Simulation summary

Formula; Space group; Method; Permittivity at 633 nm (ε1); Permittivity at 633 nm (ε2)
Bi2SrY; R-3m; r²SCAN+rVV10; 2.1; 8.1
Ga3InSn2; Cmmm; r2SCAN; -45; 22
Y3Pd2Au; P21/m; r2SCAN; -4.5; 13
Y3ScSb2; Immm; r²SCAN+rVV10; 4.3; 8.7
TaNiB2; Pnma; r2SCAN; 2.0; 21
Ga2Sc3; I4/mcm; r2SCAN; -2.9; 19
Ba3Ni7B2; R-3m; r2SCAN; 2.5; 20
Zr3AuAl3; Cmcm; r2SCAN; 0.02; 15
In3SnSr; Cmcm; r2SCAN; 2.0; 28
Sr2Ag3Sn2; C2/m; r2SCAN; -4.1; 18
LaMgPd4Zn2; R-3m; r2SCAN; -11; 12
As3BaNi4; P4/mmm; r2SCAN; -6.4; 12
NdPt3; Pm-3m; r2SCAN; 24; 20
ScZrAu; Pnma; r2SCAN; 0.73; 17
KScCu2P2; P-3m1; r2SCAN; 15; 18
Ba2Rh4Si5; Cmcm; r2SCAN; 7.5; 20